Heusler Ru2MnSi (Fm-3m, No. 225) by optB86b-vdW -> μ_spin(Mn) 2.92 Bohr magnetons
magnesium oxide (Fm-3m, No. 225), at the r2SCAN geometry by PBEsol (remark: on the structure from r²SCAN, of the electrons alone, at long wavelengths) -> refractive index n 1.80, birefringence 0.000 [experiment: refractive index 1.71 (at 2000 nm)]